* hexagonal GaN, Be(Ga), charge 0, spin 1/2, about C3v symmetry, nucleus: Be with 3 N at 1.71 Å, part of the defect, 2.65 Å from the atom with the most spin: DD-PBE0 on HSE06 geometries isotropic hyperfine coupling constant for ⁹Be 1.14 MHz, axial hyperfine constant (A∥ − a_iso)/2 of the ⁹Be nucleus -0.53 MHz, C_Q(⁹Be) 2.07 MHz, Voronoi atomic spin population ρ 0.006 electrons
* surface reaction Ru(acac)3(ads) → Ru(acac)2(ads) + acac(ads) on Ru(10-15) at an initial H coverage of 8.9 nm⁻², 1.69 nm² cell, acac: acetylacetonate: harmonic transition-state theory on optB88-vdW//rev-vdW-DF2 (remark: the same calculation in rev-vdW-DF2 missed its lab check on clean surfaces' barriers; may be too fast, as any rise to the separated fragments isn't counted) base-10 logarithm of the forward reaction rate constant in s⁻¹ at 200 °C 9.9, base-10 logarithm of the forward reaction rate constant in s⁻¹ at 300 °C 10.4, base-10 logarithm of the forward reaction rate constant in s⁻¹ at 400 °C 10.9, base-10 logarithm of the reaction probability per incident gas molecule at 300 °C, if not blocked by the layer 0.0
* single N atom adsorbed on Rh(110): r2SCAN+rVV10 (remark: not checked against measurements; the slab's magnetism may be an artefact) adsorption energy referenced to the isolated gas-phase atom (negative if bound) -5.047 eV
* bare Cu(100), band of the Mo-O stretch of O bonded to two Cu and Mo (one mode per cell) at the reacting site after the step MoO2Cl2 → MoO2Cl* + Cl*, 1.0 nm² cell: r2SCAN+rVV10 (remark: not checked against measurements; the product may have lower forms) absolute IR intensity A per cell (E-field perpendicular to the surface) 0.2 km/mol
* antipolar orthorhombic (Pbca) ZrO2 with Ti on 12.5% of the cation sites, clamped to the polar phase's (111) plane at -2% biaxial strain, in its own lowest orientation, one quasi-random Zr28Ti4O64 cell: DFT-LDA (remark: not checked against measurements) smallest of the three pseudocubic lattice parameters 4.913 angstrom, length of the middle pseudocubic axis 4.961 angstrom, length of the longest pseudocubic cell edge 5.140 angstrom
* an SnS-type monolayer of Si2STe (Si and S above, Si and Te below), in a form that is relaxed from a start with the two planes slid opposite ways, and the metals close together between the chalcogens, on the polar form's lattice: r2SCAN+rVV10 (remark: not checked against measurements; the gap closes away from the polar form, so it's sensitive to the k-mesh) energy difference ΔE relative to the polar phase -715.93 meV per 4-atom cell
* amorphous In-Zn-O with In:Zn = 1:2, O atom (bonded to 3 In and 1 Zn; 3.29 Å from the defect) at an O vacancy holding one H (charge +1; as H on metal; the missing O was bonded to 1 In and 3 Zn; nearest metals Zn at 1.7 Å, In at 1.9 Å, Zn at 2.2 Å, Zn at 2.7 Å and In at 3.3 Å): HSE06 on r2SCAN geometries (remark: such values missed their lab check; a learned potential made the glass) ¹⁷O QCC (C_Q) -2.71 MHz
* α-Al2O3, nearest-neighbor V(O)–Hf(Al) pair, charge +1, atom: O with 3 Al at 1.86 to 1.99 Å and 1 Hf at 1.99 Å, 2.0 Å from the defect: PBEsol ΔSCF on r2SCAN geometries (remark: such values missed their lab check) O 1s core-level shift (CLS) referenced to the ideal bulk crystal 0.61 eV
* W2C in P-31m, Na on W's site: r2SCAN meta-GGA (remark: not checked against measurements) Na impurity formation energy, referenced to bulk Na and bulk W 1.58 eV
* amorphous TiSi with one added Pd atom, largest interstitial voids as initial sites, relaxed, arithmetic mean over sites: PBEsol on r2SCAN geometries (remark: the same calculation in r2SCAN missed its lab check; a learned potential made the glass; single hops understate the barrier to diffusion) migration barrier of the lowest-energy single hop, relative to its starting site 1.22 eV, solution energy at the easiest hop's saddle against bulk Pd 0.51 eV
* clean W(110) single-crystal surface, ordered monolayer of the carboxylic acid C12H22O2 (R-COOH → RCOO* + ½ H2, R = undec-10-enyl), 2-molecule cell, 4.04 molecules/nm²: r2SCAN+rVV10 on rev-vdW-DF2 geometries (remark: this kind of calculation missed its lab check; such changes were mostly too negative; a carboxylate has bent over, and binds through its carbon too) work function change upon coating -1.42 eV
* Si vacancy with added 2 H near the interface of HfO2/SiO2 on Si(001), top interface SiO2/Si(001), no. 1, 3.0 Å on the Si side: HISS (remark: one site in one model; the same calculation in HSE06 missed its lab check) trap energy E_T − E_V for the +1/0 transition, referenced to the Si valence band 0.20 eV, trap energy E_T − E_V for the 0/-1 transition, referenced to the Si valence band 1.12 eV
* fluorinated monoclinic HfO2(001) (7.6 bridging F per nm²) after a further 0.9 replacements per nm² of O by 2 F, recoil ejection of HfF from the surface, HfF kicked collectively along the outward normal, 3 Hf–O + 3 Hf–F bonds to the surface, Hf depth 1.70 Å below the top atom, cell area 1.06 nm², 0 K: r2SCAN+rVV10 on r2SCAN geometries (remark: not checked against measurements) energy required to fully detach neutral HfF without re-optimisation of either fragment 21.31 eV
* Nb in place of one Si atom 4.2 Å below the Si-terminated TaSi2(10-12) surface: r2SCAN+rVV10 on rescaled rev-vdW-DF2 geometries (remark: the same calculation in rev-vdW-DF2 missed its lab check on pure metals) substitution energy of Nb for Si relative to bulk Nb and bulk Si 1.90 eV
* adsorbed MoCl2 on the Si-terminated (110) surface of Mo3Si at a preadsorbed Si coverage of 17.7 atoms nm⁻², surface cell area 1.35 nm²: rev-vdW-DF2 (remark: the surface itself rearranges; an adsorbed state may be short-lived; the search may have missed a lower arrangement of the layer) q_Bader(ads) -0.68 e, Δφ on adsorption 0.37 eV, largest harmonic frequency of the adsorbed species 323 cm⁻¹
* monoclinic ZrO2 in P21/c, As on O's site, threefold O site, charge +5, As relaxed off the site, like an interstitial beside a vacancy, no free-carrier scattering, 1e20 defects/cm³, averaged over directions: PBEsol (partly with r2SCAN force constants) + T-matrix and Boltzmann transport (remark: the same calculation in r2SCAN missed its lab check on dopants that give free carriers; the defect's scattering is probably a little low; the host's anharmonic force constants fit less well than usual) κ_ph at T = 200 K 9.16 W m-1 K-1, κ_ph at T = 400 K 5.72 W m-1 K-1, κ_ph at T = 600 K 4.37 W m-1 K-1
* amorphous InGaZnO4 with a surface OH density of 6.9 nm⁻², band of the skeletal bend at Si bonded to four O (mixed with the skeletal bend at O bonded to C and Si; rock of CH3 bonded to C; the higher in wavenumber of 2 such; one mode per cell) at the reacting site after the step O-H* + Si(OEt)4 → O-Si(OEt)3* + EtOH, cell area 1.2 nm²: DFT (PBEsol) (remark: such values missed their lab check in r2SCAN+rVV10; one small patch, and a learned potential made the glass; the product may have lower forms) harmonic vibrational frequency 474 cm⁻¹
* bixbyite In2O3(111) fluorinated to 3.4 bridge-bonded F atoms nm⁻², surface In atom (bonded to 5 O, and to O of the adsorbate; 1.5 Å below the adsorbate-free surface's top heavy atom; one of 2 alike) beside reacted HCOOH (split into CHO2 (on In) and H (on O)), adsorption density 0.56 nm⁻²: PBEsol ΔSCF on r2SCAN+rVV10 geometries (remark: its lab check passed, but had no case like this; its calibration, in a metal, may not carry over; other products may be lower) In 3d5/2 BE (vs. E_vac of the adsorbate-free surface, one-point calibration to experiment) 450.08 eV
* amorphous Hf2Si2O5N2 with one added Ni atom, mean over the most stable site of each cell: DD-PBE0 on r2SCAN geometries (remark: not checked against measurements; a learned potential made the glass) ε(2+/1+) − E_v 2.68 eV, ε(1+/0) − E_v 3.47 eV, ε(0/1-) − E_v 3.97 eV
* H-covered Si(110) surface, apart from the reacting sites, reaction C2H2(g) → C2H2* (addition to dangling bonds; one C atom bonds to each site) at two top atoms that face each other across a trough (bare Si and bare Si), 1.25 nm² surface cell: transition-state theory on HSE06-D3(BJ)//r2SCAN+rVV10 (remark: r2SCAN+rVV10 missed its lab check on barriers) log10(rate/s⁻¹) per free site from the gas at 1 Torr, 600 °C 4.8, log10(rate/s⁻¹) per free site from the gas at 1 Torr, 800 °C 4.8, log10 of the rate constant in s⁻¹ from the adsorbed state at 400 °C 11.5
* gas-phase conversion of WO(OH)Cl3 to WO(OH)2Cl2 via protonolysis by H2O with release of HCl: transition-state theory with Eckart tunneling on ωB97M-V//ωB97X-D3(BJ) (remark: this method missed its lab check on rates) log10 k_HPL at 100 °C (k in cm³/molecule/s) -14.1, log10 k_HPL at 200 °C (k in cm³/molecule/s) -14.1, log10 k_HPL at 300 °C (k in cm³/molecule/s) -14.0, log10 k_HPL at 400 °C (k in cm³/molecule/s) -13.9
* chlorine incorporated in place of oxygen in the amorphous Ga2O3 network, averaged across sites: HISS (remark: a learned potential made the glass; not checked against measurements) Fermi level, counted upwards from the conduction band minimum, at which the ion takes two electrons and parts into a neutral O vacancy and a distant ion (charge +1) -0.75 eV
* P42/nmc-phase HfO2 with 3.12% Sr cation substitution, charge-compensated by vacancies on 1.56% of O sites, plus uncompensated vacancies on another 1.56% of O sites, no applied stress, one SQS realization with cell contents Hf31SrO62: DFT-LDA (remark: the same calculation in r2SCAN+rVV10 missed its lab check; the tetragonal cell is distorted, and is tetragonal only on average) tr(ε^S)/3 (static, relative) 27.5, minimum principal static dielectric constant (clamped, constant strain) 22.1, middle principal static relative permittivity at fixed strain 28.7, highest principal static k value at fixed strain 31.6
* gaseous MgCp(OtBu), name: (tert-butoxo)(cyclopentadienyl)magnesium: ωB97X-D3(BJ) center-to-ligand Mg-C separation 2.302 angstrom, R_Mg–O 1.768 angstrom, θ(Cp-Mg-O) 180 deg